1. Ba2AlSi3 (#155): DFT-r2SCAN volume 26.7 Å³/atom